Computed values

## C2H6N2O (space group P21/c)
r2SCAN+rVV10 results
conduction-band effective mass: 0.95 m0

## C9H14Br4 (space group P-1)
r2SCAN+rVV10 results
conduction-band effective mass: 4.20 m0